| Crystal | Symmetry | Theory | Remark | Result |
|---|---|---|---|---|
| Si2BP | I-42d | r2SCAN | - | maximum longitudinal piezoelectric stress coefficient 0.23 C/m2; largest longitudinal piezoelectric modulus d 0.9 pC/N; largest shear piezoelectric strain coefficient 1.8 pC/N; magnitude of dh 0.0 pC/N; maximum longitudinal piezoelectric voltage coefficient 8.9 mV m/N; maximum k_t² 0.2 % |
| Sc2Fe3Si | P63/mmc | r2SCAN | without LO-TO splitting | highest optical phonon frequency at Γ 362 cm-1 |